Simulation summary

We ran rev-vdW-DF2 on SiH₃F on Si-terminated TaSi₂(101̄2) (remark: some starts fell apart, so it may be short-lived) and found that its shortest bond between an Si atom of the adsorbate and an Si atom of the surface is 2.63 Å, its nearest-neighbour Si_ads–Ta_surf distance is 2.70 Å, its nearest-neighbour H_ads–Ta_surf distance is 1.89 Å, its adsorbate F–Si bond length is 1.63 Å and its longest silicon-hydrogen bond length in the adsorbate is 1.70 Å.
When the band of the bend of OH bonded to Al (mixed with the Al-O stretch of OH bonded to Al; 6 modes per cell) on AlN(101̄0) with 1 ML OH atop surface Al and 1 ML H atop surface N (one per site) (0.9 nm² cell) is calculated with PBEsol, the mean harmonic wavenumber weighted by IR intensity is 851 cm⁻¹.